| Formula | Case | Theory | Remark | Result |
|---|---|---|---|---|
| H-terminated 4H-SiC(0001) (one H per surface Si atom) | etch step (*C)2SiF2 + HF(g) → (*C)SiF3 + *CH (HF breaking the Si-C back bond; once the site has reacted with 1 HF), cell area 0.98 nm² | r2SCAN+rVV10 | not checked against measurements; on the hexagonally stacked one of this polytype's two terraces | adsorption energy of the pre-reaction complex (negative if exothermic) -0.22 eV |
| amorphous SiO2 with an areal fluorine density of 4.1 atoms/nm² | etch step (*O)SiF3 + ClF3(g) → *OClF2 + SiF4(g) (ClF3 breaking the last Si-O back bond; once the site has reacted with 1 HF), surface Si with pre-reaction bonds to F of 1.56, 1.57 and 1.57 Å and to O of 1.61 Å, of which the 1.61 Å one breaks, lateral cell area 1.45 nm² | HSE06-D3(BJ)//r2SCAN+rVV10 with a ωB97M-V cluster correction | not checked against measurements; one patch of a glass that a learned potential made; one site of one small amorphous model; the surface is metastable, as it has a lower form | adsorption energy of the pre-reaction complex (negative if exothermic) -0.19 eV |
| Si(100)-(2×1), with one OH and one H on each dimer, and every OH on the same side of the row | reaction O-H* + SiH(NMe2)3 → O-SiH(NMe2)2* + HNMe2 (first ligand exchange), 1.18 nm² cell | r2SCAN+rVV10 | not checked against measurements | energy of adsorption of the unreacted species (exothermic taken as negative) -0.82 eV; reaction energy from separated reactants to separated products -1.18 eV; reaction energy from separated reactants to separated products at the most favorable site found -1.25 eV; reaction energy from isolated reactants to adsorbed products (before desorption) -1.60 eV; desorption energy of the gas-phase product 0.42 eV |
| H-covered GaN(0001)-(2×2) surface with N adatoms | reaction Al(CH3)3(g) + H* → Al(CH3)2* + CH4(g) (exchange with a surface group; the molecule's C atom bonds to the surface group's H atom, and the rest of the molecule stays on the surface) at a surface N adatom, 1.05 nm² supercell | ωB97M-V//r2SCAN+rVV10 | not checked against measurements | precursor-state adsorption energy before reaction (negative = bound) -1.12 eV; reaction energy from separated reactants to separated products -1.29 eV; reaction energy from separated reactants to adsorbed products, before desorption -1.59 eV; desorption energy of the gaseous product 0.30 eV |
| amorphous Si3N4 with 4.3 NH2 and 4.3 NH per nm² | etch step (*N)2(*NH)SiF + HF(g) → (*N)2SiF2 + *NH2 (HF breaking the Si-N back bond (to *NH)), at the Si that starts bonded to F at 1.61, N at 1.70, N at 1.78 and N at 1.82 Å, whose 1.70 Å bond breaks, 1.16 nm² cell | rev-vdW-DF2//r2SCAN+rVV10 | not checked against measurements; one patch of a glass that a learned potential made; one site of one small amorphous model; the surface is metastable, as it has a lower form | adsorption energy of the pre-reaction complex (negative if exothermic) -0.57 eV |
| Cl/Ge(001)-(2×1) | reaction H2(g) + Cl* → H* + HCl(g) (exchange with a surface group; the two bonds swap partners) at a surface Ge atom, 2.56 nm² supercell | rev-vdW-DF2//r2SCAN+rVV10 | not checked against measurements | precursor-state adsorption energy before reaction (negative = bound) -0.03 eV; reaction energy from separated reactants to separated products 0.58 eV; reaction energy from separated reactants to adsorbed products, before desorption 0.50 eV; desorption energy of the gaseous product 0.07 eV |
| 2×1-reconstructed Si0.5Ge0.5(100) surface, one Cl per dimer atom | etch step (*Ge)(*Si)SiCl2 + HCl(g) → (*Si)SiCl3 + *GeH (HCl breaking the Si-Ge back bond; once the site has reacted with 1 HCl), 1.22 nm² supercell | r2SCAN+rVV10 | not checked against measurements; includes the strain of a crowded layer; one random arrangement of the alloy | adsorption energy of the unreacted molecule (negative = exothermic) -0.17 eV; reaction energy from the separated reactants to the product, at the best site found -0.39 eV |
| clean amorphous HfO2 surface | ligand transfer O* + TiF4 → O-TiF3* + F*, which hands F to a top Hf atom (originally bonded to 5 O), 1.19 nm² supercell | ωB97M-V//r2SCAN+rVV10 | not checked against measurements; a ligand has nearly transferred in the adsorbed state; one patch of a glass that a learned potential made | adsorption energy of the unreacted molecule (negative = exothermic) -3.33 eV |
| bare anatase TiO2(101) surface | ligand transfer O* + SOCl2 → O-SOCl* + Cl*, which hands Cl to a top Ti atom (originally bonded to 5 O), 1.55 nm² supercell | RPBE//r2SCAN+rVV10 | not checked against measurements | adsorption energy of the unreacted molecule (negative = exothermic) 0.09 eV; reaction energy relative to the separated reactants -0.07 eV; reaction energy from the separated reactants to the product, at the best site found -0.39 eV |
| H-covered Si0.75Ge0.25(001)-2×1, strained to the lattice of Si (−1.0%) | reaction PH3(g) + H* → PH2* + H2(g) (exchange with a surface group; the two bonds swap partners) at a surface Si atom, 2.36 nm² cell | r2SCAN+rVV10 | not checked against measurements; one random arrangement of the alloy | precursor-state adsorption energy before reaction (negative = bound) -0.20 eV; reaction energy from separated reactants to separated products -0.28 eV; reaction energy from separated reactants to adsorbed products, before desorption -0.30 eV; desorption energy of the gaseous product 0.02 eV |
| AlN(10-10) with adsorbed NH2 (one per top Al) and H (one per top N) | reaction N-H* + AlBr3 → N-AlBr2* + HBr (first ligand exchange), 0.93 nm² supercell | HSE06-D3(BJ)//r2SCAN+rVV10 | not checked against measurements | precursor-state adsorption energy before reaction (negative = bound) -2.73 eV; reaction energy from separated reactants to separated products -1.30 eV; reaction energy at the most stable site found, from separated reactants to separated products -1.87 eV; reaction energy from separated reactants to adsorbed products, before desorption -2.81 eV; desorption energy of the gaseous product 1.51 eV |
| hydroxylated α-Al2O3(0001) with 15.3 bridging OH/nm² | reaction O-H* + GaMe3 → O-GaMe2* + CH4 (first ligand exchange), 1.37 nm² supercell | HSE06-D3(BJ)//r2SCAN+rVV10 | not checked against measurements | precursor-state adsorption energy before reaction (negative = bound) -1.24 eV; reaction energy from separated reactants to separated products -1.17 eV; reaction energy at the most stable site found, from separated reactants to separated products -1.55 eV; reaction energy from separated reactants to adsorbed products, before desorption -1.39 eV; desorption energy of the gaseous product 0.22 eV |
| a-InGaZnO4 with 6.9 OH/nm² | reaction O-Si(SiCl3)Cl2* + H2O → O-Si(SiCl3)Cl(OH)* + HCl (co-reactant's ligand exchange; following O-H* + Si2Cl6 → O-Si(SiCl3)Cl2* + HCl; the grafted Si is bonded to one O of the surface; SiCl3 = trichlorosilyl), 1.16 nm² supercell | r2SCAN+rVV10 | not checked against measurements; one patch of a glass that a learned potential made | precursor-state adsorption energy before reaction (negative = bound) -0.78 eV; reaction energy from separated reactants to separated products -0.13 eV; reaction energy at the most stable site found, from separated reactants to separated products -0.34 eV; reaction energy from separated reactants to adsorbed products, before desorption -0.49 eV; desorption energy of the gaseous product 0.36 eV |
| monolayer h-BN | etch step F2(g) → F (near the surface, with no covalent bond to it) + F (on 1 B) (F2 breaking its F-F bond), 1.35 nm² cell | r2SCAN+rVV10 | not checked against measurements | adsorption energy of the pre-reaction complex (negative if exothermic) -0.29 eV |
| adsorbate-free MgO(100) | ligand transfer O* + Hacac → O-H* + acac*, which hands acac to a top Mg atom (originally bonded to 5 O), 1.41 nm² supercell | HSE06-D3(BJ)//r2SCAN+rVV10 | not checked against measurements | adsorption energy of the unreacted molecule (negative = exothermic) -1.07 eV; reaction energy relative to the separated reactants -1.56 eV |
| clean Si(001)-(2×1) with one top-layer As neighbour that is not bonded to the reaction site, at the nearest like site | reaction GeH4(g) → GeH3* + H* (dissociative adsorption) at the two atoms of one dimer (bare Si and bare Si), 2.36 nm² supercell | rev-vdW-DF2//r2SCAN+rVV10 | not checked against measurements | precursor-state adsorption energy before reaction (negative = bound) -0.36 eV; reaction energy from separated reactants to product -2.23 eV |
| clean Ir(111) | reaction Hf(NMe2)4 → Hf(NMe2)3* + NMe2* (dissociative adsorption), 1.02 nm² supercell | RPBE//r2SCAN+rVV10 | not checked against measurements | precursor-state adsorption energy before reaction (negative = bound) -0.07 eV; reaction energy from separated reactants to product 0.67 eV; reaction energy at the most stable site found, from separated reactants to product 0.54 eV |
| fluorinated β-Ga2O3 (010) surface with an F coverage of 11.6 nm⁻² | ligand transfer F* + BBr3 → Br* + BFBr2, which hands Br to a top Ga atom (originally bonded to 3 F and 2 O), 1.37 nm² supercell | RPBE//r2SCAN+rVV10 | not checked against measurements; the surface is metastable, as it has a lower form | adsorption energy of the unreacted molecule (negative = exothermic) -0.36 eV; reaction energy with the surface in its lowest-energy configuration found, separated reactants to separated products -1.01 eV |
| otherwise H-covered Si(001)-2×1, with one P atom in the nearest like top site that isn't bonded to the site | reaction SiHCl3(g) → SiHCl2* + Cl* (dissociative adsorption) at the two atoms of one dimer (bare Si and bare Si), no H on P, 2.36 nm² cell | HSE06-D3(BJ)//r2SCAN+rVV10 | not checked against measurements | precursor-state adsorption energy before reaction (negative = bound) -0.54 eV; reaction energy from separated reactants to product -2.63 eV |
| clean Si(001)-(2×1) surface | reaction BH3(g) → BH2* + H* (dissociative adsorption; BH2 goes to the Sn atom and H to the Si atom) at the two atoms of one dimer (bare Si and bare Sn), 2.36 nm² supercell | RPBE//r2SCAN+rVV10 | not checked against measurements | precursor-state adsorption energy before reaction (negative = bound) -1.16 eV; reaction energy from separated reactants to product -1.08 eV |
| (001) CuCl2 surface | ligand transfer Cl* + HCOOH → HCOO* + HCl, which hands HCOO to a top Cu atom (originally bonded to 4 Cl), 1.67 nm² supercell | r2SCAN+rVV10 | not checked against measurements; a lower magnetic state may exist | adsorption energy of the unreacted molecule (negative = exothermic) -0.23 eV; reaction energy from the separated reactants to the separated products 0.66 eV; reaction energy from the separated reactants to the adsorbed products, before desorption 0.46 eV; product desorption energy 0.20 eV |
| hydroxylated bixbyite In2O3(111), OH_br density = 3.4 nm⁻² (br = bridging) | reaction O-H* + SiH(NMe2)3 → O-SiH(NMe2)2* + HNMe2 (first ligand exchange), 1.78 nm² supercell | rev-vdW-DF2//r2SCAN+rVV10 | not checked against measurements | precursor-state adsorption energy before reaction (negative = bound) -0.86 eV; reaction energy from separated reactants to separated products -1.21 eV; reaction energy at the most stable site found, from separated reactants to separated products -1.41 eV; reaction energy from separated reactants to adsorbed products, before desorption -1.63 eV; desorption energy of the gaseous product 0.42 eV |
| fluorinated bixbyite Y2O3(111), with 3.1 bridging F per nm² | etch step *YF2 + HCl(g) → *YF2-Cl + H (on 1 O) (HCl splitting its H-Cl bond), 1.94 nm² cell | RPBE//r2SCAN+rVV10 | not checked against measurements | adsorption energy of the pre-reaction complex (negative if exothermic) 0.00 eV; product energy relative to the separated reactants -1.12 eV |